First-principles data

R-Nb$_{2}$O$_{5}$
functional: DFT-LDA
hole mass (harmonic mean over directions): 1.890 m_e